DFT results

According to r²SCAN, a H–Mg defect pair (H_i–Mg_B) in hexagonal BN (at the measured lattice, charge +1, C1 but nearly Cs symmetry, atom: the defect's H, with 1 N and 1 Mg as neighbours) has an Einstein wavenumber ν̃_E in the stiffest direction with the remaining atoms held fixed of 3321 cm^-1, a single-atom vibrational frequency along the axis of intermediate stiffness with all other atoms frozen of 1190 cm^-1 and a single-atom vibrational frequency in the softest direction with all other atoms frozen of 938 cm^-1.
At the r²SCAN level, an O–O defect pair (O_i–O_i) in monoclinic ZrO2 (charge +1, at a 3-fold site of O, C1 symmetry, atom: the defect's O with the longer distance to its nearest O, with 1 O and 3 Zr as neighbours) shows an Einstein wavenumber ν̃_E in the stiffest direction with the remaining atoms held fixed of 688 cm^-1, a single-atom vibrational frequency along the axis of intermediate stiffness with all other atoms frozen of 432 cm^-1 and a single-atom vibrational frequency in the softest direction with all other atoms frozen of 337 cm^-1.
According to RPBE at r²SCAN's lattice, a P–Ge defect pair (P_Si–Ge_Si) in 4H-SiC (4H polytype, charge +1, Cs symmetry, atom: the defect's P, with 4 C as neighbours) has an Einstein wavenumber ν̃_E in the stiffest direction with the remaining atoms held fixed of 515 cm^-1.
At the r²SCAN level, a Si–Li defect pair (Si_Ga–Li_Ga) in wurtzite GaN in P6_3mc (charge 0, Cs symmetry, atom: the defect's Li, with 4 N as neighbours) shows an Einstein wavenumber ν̃_E in the stiffest direction with the remaining atoms held fixed of 499 cm^-1, a single-atom vibrational frequency along the axis of intermediate stiffness with all other atoms frozen of 474 cm^-1 and a single-atom vibrational frequency in the softest direction with all other atoms frozen of 320 cm^-1.
At the r²SCAN level, a vacancy–F defect pair (V_N–F_O) in orthorhombic Si2N2O in Cmc2_1 (charge -1, C1 symmetry, atom: the defect's F, with 1 Si as neighbours) shows an Einstein wavenumber ν̃_E in the stiffest direction with the remaining atoms held fixed of 559 cm^-1, a single-atom vibrational frequency along the axis of intermediate stiffness with all other atoms frozen of 295 cm^-1 and a single-atom vibrational frequency in the softest direction with all other atoms frozen of 194 cm^-1.
At the r²SCAN level, Ag on Zn's site next to interstitial H in zinc-blende ZnS in F-43m (charge 0, C3v symmetry, atom: the defect's H, with 1 S and 1 Ag as neighbours) shows an Einstein wavenumber ν̃_E in the stiffest direction with the remaining atoms held fixed of 2301 cm^-1, a single-atom vibrational frequency along the axis of intermediate stiffness with all other atoms frozen of 503 cm^-1 and a single-atom vibrational frequency in the softest direction with all other atoms frozen of 502 cm^-1.
At the PBEsol at r²SCAN's lattice level, Si on Hf's site next to Ti on Hf's site in HfO2 in Pca21 (charge -1, C1 symmetry, atom: the defect's Si, with 6 O as neighbours) shows an Einstein wavenumber ν̃_E in the stiffest direction with the remaining atoms held fixed (supercell of 96 sites, one k-point) of 507 cm^-1.
At the r²SCAN level, Ge on La's site next to N on O's site in hexagonal La2O3 in P-3m1 (charge 0, at a 4-fold site of O, C1 but nearly Cs symmetry, atom: the defect's N, with 1 Ge, 3 La and 2 O as neighbours) shows an Einstein wavenumber ν̃_E in the stiffest direction with the remaining atoms held fixed of 721 cm^-1, a single-atom vibrational frequency along the axis of intermediate stiffness with all other atoms frozen of 386 cm^-1 and a single-atom vibrational frequency in the softest direction with all other atoms frozen of 321 cm^-1.
According to r²SCAN, a N–Cd defect pair (N_P–Cd_Ga) in 3C-GaP (charge -1, C3v symmetry, atom: the defect's N, with 3 Ga and 1 Cd as neighbours) has an Einstein wavenumber ν̃_E in the stiffest direction with the remaining atoms held fixed of 526 cm^-1, a single-atom vibrational frequency along the axis of intermediate stiffness with all other atoms frozen of 526 cm^-1 and a single-atom vibrational frequency in the softest direction with all other atoms frozen of 423 cm^-1.
At the HSE06 at r²SCAN's lattice level, a vacancy–O defect pair (V_Al–O_N) in 2H-AlN (charge 0, Cs symmetry, atom: the defect's O, with 3 Al as neighbours) (remark: the ground state's spin is unsure) shows an Einstein wavenumber ν̃_E in the stiffest direction with the remaining atoms held fixed of 613 cm^-1.
According to r²SCAN, a N–Mg defect pair (N_O–Mg_Hf) in ordered Hf0.5Zr0.5O2 in Pc (polar orthorhombic phase, Hf and Zr in alternate (001) planes, charge -1, at a 3-fold site of O, C1 symmetry, atom: the defect's N, with 1 O, 1 Hf, 2 Zr and 1 Mg as neighbours) has an Einstein wavenumber ν̃_E in the stiffest direction with the remaining atoms held fixed of 680 cm^-1, a single-atom vibrational frequency along the axis of intermediate stiffness with all other atoms frozen of 586 cm^-1 and a single-atom vibrational frequency in the softest direction with all other atoms frozen of 358 cm^-1.
According to r²SCAN, a vacancy–B defect pair (V_Si–B_Ge) in zinc blende Si0.5Ge0.5 in F-43m (an ordered alloy, charge +1, C3v symmetry, atom: the defect's B, with 3 Si as neighbours) has an Einstein wavenumber ν̃_E in the stiffest direction with the remaining atoms held fixed of 612 cm^-1, a single-atom vibrational frequency along the axis of intermediate stiffness with all other atoms frozen of 612 cm^-1 and a single-atom vibrational frequency in the softest direction with all other atoms frozen of 361 cm^-1.